Relaxed structures from a DFT study of HCHO adsorbed on Rh(111) precovered with 1.9 (Cp) per nm²

They can include metastable forms and reference structures, such as a clean host or a free molecule. Learned potentials proposed many of the starting structures, and made any amorphous part.

A slab (C16H17ORh100), relaxed in rev-vdW-DF2 with the first 50 atoms held:
134
Lattice="13.4753 0 0 -6.7377 11.67 0 0 0 22.5" pbc="T T F"
Rh 0 1.556 6
Rh 2.695 1.556 6
Rh 5.39 1.556 6
Rh 8.085 1.556 6
Rh 10.78 1.556 6
Rh -1.347 3.89 6
Rh 1.348 3.89 6
Rh 4.043 3.89 6
Rh 6.738 3.89 6
Rh 9.433 3.89 6
Rh -2.695 6.224 6
Rh 0 6.224 6
Rh 2.695 6.224 6
Rh 5.39 6.224 6
Rh 8.085 6.224 6
Rh -4.043 8.558 6
Rh -1.347 8.558 6
Rh 1.348 8.558 6
Rh 4.043 8.558 6
Rh 6.738 8.558 6
Rh -5.39 10.892 6
Rh -2.695 10.892 6
Rh 0 10.892 6
Rh 2.695 10.892 6
Rh 5.39 10.892 6
Rh 1.348 0.778 8.2
Rh 4.043 0.778 8.2
Rh 6.738 0.778 8.2
Rh 9.433 0.778 8.2
Rh 12.128 0.778 8.2
Rh 0 3.112 8.2
Rh 2.695 3.112 8.2
Rh 5.39 3.112 8.2
Rh 8.085 3.112 8.2
Rh 10.78 3.112 8.2
Rh -1.347 5.446 8.2
Rh 1.348 5.446 8.2
Rh 4.043 5.446 8.2
Rh 6.738 5.446 8.2
Rh 9.433 5.446 8.2
Rh -2.695 7.78 8.2
Rh 0 7.78 8.2
Rh 2.695 7.78 8.2
Rh 5.39 7.78 8.2
Rh 8.085 7.78 8.2
Rh -4.043 10.114 8.2
Rh -1.347 10.114 8.2
Rh 1.348 10.114 8.2
Rh 4.043 10.114 8.2
Rh 6.738 10.114 8.2
Rh 0.003 4.668 10.34
Rh -4.041 11.667 10.344
Rh 4.044 11.667 10.346
Rh 5.392 0.01 10.373
Rh 8.088 0.015 10.373
Rh -1.343 2.33 10.363
Rh 1.348 2.333 10.364
Rh 4.054 2.33 10.375
Rh 6.741 2.336 10.373
Rh 9.424 2.338 10.383
Rh -2.682 4.662 10.419
Rh 2.68 4.666 10.422
Rh 5.396 4.665 10.364
Rh 8.09 4.669 10.386
Rh -4.038 6.996 10.373
Rh -1.357 6.994 10.37
Rh 1.356 7.004 10.368
Rh 4.037 7.002 10.382
Rh 6.747 6.992 10.362
Rh -5.38 9.326 10.373
Rh -2.703 9.331 10.371
Rh -0.002 9.34 10.367
Rh 2.699 9.329 10.371
Rh 5.383 9.322 10.386
Rh 6.738 11.66 10.35
Rh 2.696 1.535 12.513
Rh 10.786 1.535 12.518
Rh 4.018 3.88 12.505
Rh 9.467 3.872 12.509
Rh -0.011 6.248 12.493
Rh 5.417 6.216 12.509
Rh -1.325 8.582 12.499
Rh 6.732 8.582 12.501
Rh -5.387 10.916 12.516
Rh -2.714 10.907 12.515
Rh 0.003 10.869 12.499
Rh 2.715 10.918 12.509
Rh 5.403 10.912 12.521
Rh -0.001 1.528 12.625
Rh -1.313 3.906 12.581
Rh 1.33 3.899 12.58
Rh 6.728 3.898 12.607
Rh 8.076 6.235 12.606
Rh 1.345 8.574 12.591
Rh 5.373 1.544 12.7
Rh 8.102 1.553 12.703
Rh -2.688 6.229 12.693
Rh 2.704 6.211 12.691
Rh -4.043 8.592 12.7
Rh 4.069 8.581 12.708
O 0.01 3.688 14.287
C 0.008 2.318 14.54
C 6.719 3.313 14.642
C 8.585 6.535 14.641
C 1.834 8.261 14.63
C 5.994 1.05 14.726
C 7.471 1.058 14.727
C 5.544 2.416 14.7
C 7.906 2.429 14.701
C 9.946 5.955 14.695
C 3.425 6.5 14.721
C 2.019 6.793 14.686
C -2.564 7.02 14.721
C 4.16 7.784 14.73
C 8.768 8.001 14.701
C -3.301 8.3 14.726
C 3.191 8.844 14.701
H 1.247 6.108 15.045
H 5.414 0.217 15.126
H 8.058 0.233 15.134
H -0.914 1.994 15.054
H 0.929 1.99 15.052
H 4.574 2.745 15.076
H 8.87 2.765 15.086
H 10.146 4.951 15.075
H 3.851 5.581 15.128
H -1.554 6.924 15.124
H 5.164 7.879 15.147
H 7.995 8.674 15.076
H -2.873 9.22 15.125
H 3.379 9.851 15.078
H 6.707 4.245 15.216
H 7.774 6.075 15.215
H 1.009 8.73 15.179

A slab (C16H17ORh100), relaxed in rev-vdW-DF2 with the first 50 atoms held:
134
Lattice="13.4753 0 0 -6.7377 11.67 0 0 0 22.5" pbc="T T F"
Rh 0 1.556 6
Rh 2.695 1.556 6
Rh 5.39 1.556 6
Rh 8.085 1.556 6
Rh 10.78 1.556 6
Rh -1.347 3.89 6
Rh 1.348 3.89 6
Rh 4.043 3.89 6
Rh 6.738 3.89 6
Rh 9.433 3.89 6
Rh -2.695 6.224 6
Rh 0 6.224 6
Rh 2.695 6.224 6
Rh 5.39 6.224 6
Rh 8.085 6.224 6
Rh -4.043 8.558 6
Rh -1.347 8.558 6
Rh 1.348 8.558 6
Rh 4.043 8.558 6
Rh 6.738 8.558 6
Rh -5.39 10.892 6
Rh -2.695 10.892 6
Rh 0 10.892 6
Rh 2.695 10.892 6
Rh 5.39 10.892 6
Rh 1.348 0.778 8.2
Rh 4.043 0.778 8.2
Rh 6.738 0.778 8.2
Rh 9.433 0.778 8.2
Rh 12.128 0.778 8.2
Rh 0 3.112 8.2
Rh 2.695 3.112 8.2
Rh 5.39 3.112 8.2
Rh 8.085 3.112 8.2
Rh 10.78 3.112 8.2
Rh -1.347 5.446 8.2
Rh 1.348 5.446 8.2
Rh 4.043 5.446 8.2
Rh 6.738 5.446 8.2
Rh 9.433 5.446 8.2
Rh -2.695 7.78 8.2
Rh 0 7.78 8.2
Rh 2.695 7.78 8.2
Rh 5.39 7.78 8.2
Rh 8.085 7.78 8.2
Rh -4.043 10.114 8.2
Rh -1.347 10.114 8.2
Rh 1.348 10.114 8.2
Rh 4.043 10.114 8.2
Rh 6.738 10.114 8.2
Rh 6.737 2.338 10.345
Rh -2.693 9.332 10.35
Rh 2.687 0.008 10.355
Rh 5.393 0.002 10.357
Rh 13.458 0.003 10.374
Rh -1.35 2.346 10.361
Rh 9.431 2.347 10.378
Rh 1.341 2.354 10.372
Rh 4.04 2.354 10.373
Rh -2.693 4.672 10.377
Rh 0.002 4.665 10.386
Rh 2.696 4.672 10.374
Rh 5.381 4.673 10.377
Rh 8.097 4.667 10.37
Rh -4.027 6.996 10.366
Rh -1.348 6.993 10.384
Rh 1.35 6.999 10.382
Rh 4.035 7.01 10.388
Rh 6.737 7.005 10.373
Rh -0.005 9.323 10.355
Rh 2.695 9.315 10.398
Rh 5.386 9.335 10.372
Rh 8.076 9.33 10.365
Rh 1.345 11.659 10.386
Rh 4.048 11.664 10.368
Rh 2.692 1.529 12.504
Rh 10.774 1.545 12.504
Rh -0.012 1.564 12.515
Rh 5.401 1.551 12.514
Rh 8.067 1.554 12.524
Rh 6.736 3.865 12.512
Rh -0.005 6.236 12.493
Rh 5.422 6.207 12.498
Rh 8.073 6.24 12.503
Rh -4.03 8.58 12.512
Rh -5.365 10.916 12.507
Rh -2.72 10.91 12.506
Rh 2.685 10.92 12.505
Rh -1.361 3.875 12.603
Rh 2.702 6.213 12.589
Rh 1.366 8.535 12.574
Rh -1.354 8.597 12.628
Rh 6.77 8.567 12.6
Rh -0.007 10.896 12.594
Rh 1.337 3.876 12.694
Rh 4.064 3.872 12.7
Rh 9.407 3.878 12.699
Rh -2.694 6.253 12.694
Rh 4.061 8.559 12.689
Rh 5.404 10.92 12.695
C -0.352 9.383 14.324
H -0.126 10.588 14.359
O 0.749 8.666 14.546
C -1.88 4.181 14.64
C 2.73 5.652 14.635
C 6.32 8.913 14.637
C 1.949 3.408 14.726
C 3.426 3.38 14.729
C 10.232 3.611 14.701
C 3.894 4.738 14.7
C 9.273 4.682 14.725
C 1.539 4.785 14.69
C -2.055 5.652 14.695
C 10.016 5.957 14.723
C 4.984 8.291 14.693
C 3.978 9.315 14.731
C 6.087 10.374 14.696
C 4.671 10.618 14.731
H 3.994 2.537 15.125
H 1.353 2.59 15.134
H 10.034 2.608 15.082
H 8.259 4.595 15.117
H 4.871 5.044 15.08
H 0.588 5.154 15.07
H -1.287 6.329 15.076
H -3.881 6.882 15.12
H 4.84 7.278 15.064
H 2.963 9.185 15.113
H -1.149 9.295 15.093
H 6.84 11.07 15.069
H 4.206 11.524 15.125
H -1.081 3.701 15.216
H 2.721 6.599 15.186
H 7.155 8.473 15.193

A slab (C16H17ORh100), relaxed in rev-vdW-DF2 with the first 50 atoms held:
134
Lattice="13.4753 0 0 -6.7377 11.67 0 0 0 22.5" pbc="T T F"
Rh 0 1.556 6
Rh 2.695 1.556 6
Rh 5.39 1.556 6
Rh 8.085 1.556 6
Rh 10.78 1.556 6
Rh -1.347 3.89 6
Rh 1.348 3.89 6
Rh 4.043 3.89 6
Rh 6.738 3.89 6
Rh 9.433 3.89 6
Rh -2.695 6.224 6
Rh 0 6.224 6
Rh 2.695 6.224 6
Rh 5.39 6.224 6
Rh 8.085 6.224 6
Rh -4.043 8.558 6
Rh -1.347 8.558 6
Rh 1.348 8.558 6
Rh 4.043 8.558 6
Rh 6.738 8.558 6
Rh -5.39 10.892 6
Rh -2.695 10.892 6
Rh 0 10.892 6
Rh 2.695 10.892 6
Rh 5.39 10.892 6
Rh 1.348 0.778 8.2
Rh 4.043 0.778 8.2
Rh 6.738 0.778 8.2
Rh 9.433 0.778 8.2
Rh 12.128 0.778 8.2
Rh 0 3.112 8.2
Rh 2.695 3.112 8.2
Rh 5.39 3.112 8.2
Rh 8.085 3.112 8.2
Rh 10.78 3.112 8.2
Rh -1.347 5.446 8.2
Rh 1.348 5.446 8.2
Rh 4.043 5.446 8.2
Rh 6.738 5.446 8.2
Rh 9.433 5.446 8.2
Rh -2.695 7.78 8.2
Rh 0 7.78 8.2
Rh 2.695 7.78 8.2
Rh 5.39 7.78 8.2
Rh 8.085 7.78 8.2
Rh -4.043 10.114 8.2
Rh -1.347 10.114 8.2
Rh 1.348 10.114 8.2
Rh 4.043 10.114 8.2
Rh 6.738 10.114 8.2
Rh -4.043 11.667 10.347
Rh 5.393 0.006 10.364
Rh 10.782 0.002 10.374
Rh 1.361 2.321 10.384
Rh 4.042 2.347 10.378
Rh 6.745 2.344 10.371
Rh 9.453 2.332 10.369
Rh 12.121 2.336 10.377
Rh -2.693 4.685 10.372
Rh 0.006 4.68 10.38
Rh 2.71 4.661 10.371
Rh 5.394 4.668 10.373
Rh 8.078 4.66 10.373
Rh -4.035 6.996 10.374
Rh -1.344 7.004 10.372
Rh 1.346 6.994 10.38
Rh 4.05 7.004 10.367
Rh 6.734 7.001 10.37
Rh -5.385 9.335 10.363
Rh -0.006 9.332 10.361
Rh 2.688 9.344 10.382
Rh 5.39 9.344 10.362
Rh -2.691 9.351 10.397
Rh 1.365 11.662 10.374
Rh 6.736 11.666 10.371
Rh 5.424 1.546 12.485
Rh 0.007 1.583 12.506
Rh 8.08 1.564 12.499
Rh -1.35 3.88 12.508
Rh 1.354 3.878 12.518
Rh 9.434 3.894 12.511
Rh 2.681 6.226 12.507
Rh 8.097 6.231 12.509
Rh 4.042 8.532 12.511
Rh -4.076 8.555 12.505
Rh 1.357 8.568 12.512
Rh 6.729 8.557 12.525
Rh -0.004 10.888 12.515
Rh 2.671 1.532 12.572
Rh 5.389 6.242 12.619
Rh -1.353 8.583 12.591
Rh -5.421 10.861 12.617
Rh -2.706 10.914 12.586
Rh 5.393 10.881 12.587
Rh 10.786 1.571 12.705
Rh 4.032 3.886 12.694
Rh 6.758 3.893 12.697
Rh -2.709 6.222 12.708
Rh 0.011 6.226 12.703
Rh 2.68 10.88 12.71
O 3.207 0.308 14.274
C -4.71 11.278 14.522
C -1.374 8.042 14.637
C 4.936 11.161 14.634
C 11.493 0.958 14.696
C 10.086 1.258 14.74
C 4.662 3.383 14.722
C 6.139 3.398 14.725
C 4.209 4.747 14.707
C 6.569 4.769 14.703
C 5.381 5.649 14.651
C -2.076 5.775 14.741
C -0.598 5.798 14.741
C -2.54 7.135 14.702
C -0.181 7.173 14.698
C 3.577 10.582 14.703
C 2.611 11.646 14.743
H 1.286 0.239 15.047
H -4.516 10.324 15.045
H 12.273 1.627 15.066
H 4.085 2.534 15.094
H 6.725 2.569 15.126
H 3.238 5.075 15.081
H 7.533 5.118 15.08
H -3.513 7.463 15.074
H 0.785 7.533 15.059
H 3.393 9.572 15.071
H 9.662 2.174 15.153
H -2.644 4.939 15.154
H -0.003 4.982 15.156
H 5.374 6.593 15.206
H -1.388 8.998 15.172
H 5.76 10.684 15.177
H 1.605 11.552 15.154

A slab (C16H17ORh100), relaxed in rev-vdW-DF2 with the first 50 atoms held:
134
Lattice="13.4753 0 0 -6.7377 11.67 0 0 0 22.5" pbc="T T F"
Rh 0 1.556 6
Rh 2.695 1.556 6
Rh 5.39 1.556 6
Rh 8.085 1.556 6
Rh 10.78 1.556 6
Rh -1.347 3.89 6
Rh 1.348 3.89 6
Rh 4.043 3.89 6
Rh 6.738 3.89 6
Rh 9.433 3.89 6
Rh -2.695 6.224 6
Rh 0 6.224 6
Rh 2.695 6.224 6
Rh 5.39 6.224 6
Rh 8.085 6.224 6
Rh -4.043 8.558 6
Rh -1.347 8.558 6
Rh 1.348 8.558 6
Rh 4.043 8.558 6
Rh 6.738 8.558 6
Rh -5.39 10.892 6
Rh -2.695 10.892 6
Rh 0 10.892 6
Rh 2.695 10.892 6
Rh 5.39 10.892 6
Rh 1.348 0.778 8.2
Rh 4.043 0.778 8.2
Rh 6.738 0.778 8.2
Rh 9.433 0.778 8.2
Rh 12.128 0.778 8.2
Rh 0 3.112 8.2
Rh 2.695 3.112 8.2
Rh 5.39 3.112 8.2
Rh 8.085 3.112 8.2
Rh 10.78 3.112 8.2
Rh -1.347 5.446 8.2
Rh 1.348 5.446 8.2
Rh 4.043 5.446 8.2
Rh 6.738 5.446 8.2
Rh 9.433 5.446 8.2
Rh -2.695 7.78 8.2
Rh 0 7.78 8.2
Rh 2.695 7.78 8.2
Rh 5.39 7.78 8.2
Rh 8.085 7.78 8.2
Rh -4.043 10.114 8.2
Rh -1.347 10.114 8.2
Rh 1.348 10.114 8.2
Rh 4.043 10.114 8.2
Rh 6.738 10.114 8.2
Rh 2.69 -0.001 10.343
Rh 8.088 0.006 10.386
Rh -1.349 2.335 10.354
Rh 1.347 2.326 10.358
Rh 4.043 2.329 10.356
Rh 6.743 2.334 10.371
Rh 9.424 2.331 10.379
Rh -0.005 4.68 10.379
Rh 2.697 4.669 10.351
Rh 5.407 4.665 10.384
Rh 8.087 4.658 10.373
Rh 10.776 4.67 10.379
Rh -4.036 6.996 10.357
Rh -1.348 6.996 10.373
Rh 1.334 6.996 10.369
Rh 4.038 7.009 10.376
Rh 6.738 7.005 10.364
Rh -2.684 9.329 10.378
Rh -0.009 9.33 10.372
Rh 2.698 9.323 10.376
Rh 5.388 9.335 10.373
Rh 8.08 9.331 10.376
Rh 6.742 11.648 10.412
Rh -1.367 11.661 10.379
Rh 4.055 11.659 10.367
Rh -0.011 1.58 12.52
Rh 5.372 1.556 12.504
Rh 10.806 1.555 12.508
Rh -1.349 3.861 12.51
Rh 1.355 3.892 12.527
Rh 4.025 3.9 12.518
Rh 2.687 6.207 12.515
Rh 5.376 6.204 12.51
Rh 8.082 6.244 12.51
Rh -4.064 8.529 12.486
Rh 1.356 8.56 12.502
Rh -0.011 10.894 12.513
Rh 2.675 10.895 12.505
Rh 2.696 1.614 12.627
Rh 9.434 3.883 12.589
Rh -2.712 6.221 12.598
Rh 6.745 8.55 12.596
Rh -5.346 10.927 12.551
Rh -2.707 10.918 12.573
Rh 8.081 1.528 12.704
Rh 6.716 3.906 12.704
Rh 0.004 6.206 12.708
Rh 4.03 8.539 12.699
Rh -1.348 8.573 12.681
Rh 5.404 10.904 12.716
O -4.012 11.077 14.277
C 2.719 0.777 14.528
C 8.943 3.589 14.634
C -2.233 6.553 14.634
C 6.266 8.835 14.637
C 7.33 1.847 14.728
C 8.738 2.127 14.698
C 6.611 3.139 14.729
C 7.593 4.188 14.698
C -0.883 5.951 14.705
C 0.098 7 14.736
C -2.03 8.018 14.682
C 4.919 8.227 14.691
C -0.619 8.291 14.721
C 3.931 9.272 14.735
C 6.054 10.298 14.712
C 4.643 10.565 14.744
H 1.798 1.098 15.048
H -2.796 8.711 15.039
H 6.889 0.935 15.134
H 3.637 1.102 15.051
H 9.505 1.453 15.083
H 5.605 3.247 15.138
H -0.711 4.941 15.082
H 7.419 5.2 15.069
H 1.104 6.891 15.146
H 4.75 7.21 15.05
H -0.181 9.211 15.113
H 2.926 9.159 15.145
H 6.816 10.973 15.101
H 9.773 4.038 15.19
H -3.061 6.111 15.199
H 7.098 8.379 15.186
H 4.203 11.47 15.162
